Simulation summary

double perovskite Cs₂NaScBr₆ | DFT (LDA) | volume per atom 30.7 Å³/atom